Simulation summary

| Formula | System | Theory | Remark | Vertical position of the middle anion relative to the mean of the two metal heights (positive up) at s = 0.26 Å [Å] | Vertical position of the middle anion relative to the mean of the two metal heights (positive up) at s = 0.52 Å [Å] | Vertical position of the middle anion relative to the mean of the two metal heights (positive up) at s = 0.79 Å [Å] | Vertical position of the middle anion relative to the mean of the two metal heights (positive up) at s = 1.06 Å [Å] | Vertical position of the middle anion relative to the mean of the two metal heights (positive up) at s = 1.32 Å [Å] | Vertical position of the middle anion relative to the mean of the two metal heights (positive up) at s = 1.62 Å [Å] |
|---|---|---|---|---|---|---|---|---|---|
| 1L-Ga₂O₃ (α-In₂Se₃ type) | fixed-cell uniform switching, beginning with the fourfold-coordinated metal underneath and the sixfold-coordinated one on top, s the path length in the coordinates of every atom | r2SCAN+rVV10 | not checked against measurements | 0.24 | 0.22 | 0.19 | 0.14 | 0.10 | 0.04 |